Formula & Symmetry & System & Functional & Remark & Result \\
\hline
cadmium telluride (CdTe) & - & Br-for-Te substitution (Br_Te), atoms exchanged with reservoirs of the pure elements & HSE06 & not checked against measurements & formation energy with Fermi level in mid gap -0.32 eV; most stable charge with Fermi level in mid gap 1 e; formation energy with Fermi level at valence band top (charge +1) -1.11 eV \\
ordered AlSb0.125As0.875 & No. 216 & O-for-Sb substitution (O_Sb), ordered compound, μi set to the pure elements & HSE06 & not checked against measurements & formation energy with Fermi level in mid gap -2.38 eV; most stable charge with Fermi level in mid gap 1 e; formation energy with Fermi level at valence band top (charge +1) -3.21 eV; formation energy with Fermi level at valence band top (charge 0) -2.08 eV; formation energy with Fermi level at valence band top (charge -1) -0.82 eV \\
ordered Ga0.875Al0.125As & No. 216 & H interstitial defect (H_i), ordered compound, μi set to the pure elements & rev-vdW-DF2 with HSE06 band edges & a lower state may be missing; not checked against measurements & formation energy with Fermi level in mid gap 1.35 eV; most stable charge with Fermi level in mid gap -1 e \\
antimonselite (antimony selenide) & - & P interstitial defect (P_i), atoms exchanged with reservoirs of the pure elements & rev-vdW-DF2 with HSE06 band edges & a lower state may be missing; not checked against measurements & formation energy with Fermi level in mid gap 1.07 eV; most stable charge with Fermi level in mid gap 3 e \\
ferroelectric lithium niobate & No. 161 & Pt interstitial defect (Pt_i), atoms exchanged with reservoirs of the pure elements & rev-vdW-DF2 with HSE06 band edges & a lower state may be missing; an unsure finite-size correction; the guest may have taken a host atom's site; not checked against measurements & formation energy with Fermi level in mid gap 1.78 eV; most stable charge with Fermi level in mid gap 4 e \\
zinc-blende ZnS & No. 216 & Zr-for-Zn substitution (Zr_Zn), atoms exchanged with reservoirs of the pure elements & r2SCAN with HSE06 band edges & not checked against measurements & formation energy with Fermi level in mid gap 0.01 eV; most stable charge with Fermi level in mid gap 2 e \\
luzonite Ga0.75Al0.25As & No. 215 & Re-for-Al substitution (Re_Al), ordered compound, μi set to the pure elements & rev-vdW-DF2 with HSE06 band edges & not checked against measurements & formation energy with Fermi level in mid gap 3.52 eV; most stable charge with Fermi level in mid gap 0.00 e \\
ScAl7N8 & Cm & B on Sc's site, an ordered alloy, with the pure elements as reservoirs & HSE06 & a hybrid suits this metal reservoir poorly; not checked against measurements & formation energy with Fermi level in mid gap 2.13 eV; most stable charge with Fermi level in mid gap 0.00 e; formation energy with Fermi level at valence band top (charge +1) 1.31 eV; formation energy with Fermi level at valence band top (charge 0) 2.13 eV \\
ordered Ga0.25Al0.75P & No. 215 & Bi-for-Ga substitution (Bi_Ga), ordered compound, μi set to the pure elements & HSE06 & not checked against measurements & formation energy with Fermi level in mid gap 2.86 eV; most stable charge with Fermi level in mid gap 1 e; formation energy with Fermi level at valence band top (charge +2) 1.06 eV; formation energy with Fermi level at valence band top (charge +1) 1.71 eV; formation energy with Fermi level at valence band top (charge 0) 2.90 eV \\
zinc-blende cadmium sulfide & - & Ar interstitial defect (Ar_i), atoms exchanged with reservoirs of the pure elements & HSE06 & a lower state may be missing; not checked against measurements & formation energy with Fermi level in mid gap 3.11 eV; most stable charge with Fermi level in mid gap 0.00 e; formation energy with Fermi level at valence band top (charge 0) 3.11 eV \\
Mg3CdTe4 & P-43m & As on Cd's site, an ordered alloy, with the pure elements as reservoirs & HSE06 & not checked against measurements & formation energy with Fermi level in mid gap 2.59 eV; most stable charge with Fermi level in mid gap 1 e; formation energy with Fermi level at valence band top (charge +1) 1.22 eV; formation energy with Fermi level at valence band top (charge 0) 2.83 eV; formation energy with Fermi level at valence band top (charge -1) 4.81 eV \\
ordered Mg0.125Zn0.875Se & No. 216 & Pt-for-Mg substitution (Pt_Mg), ordered compound, μi set to the pure elements & r2SCAN with HSE06 band edges & not checked against measurements & formation energy with Fermi level in mid gap 4.11 eV; most stable charge with Fermi level in mid gap 0.00 e \\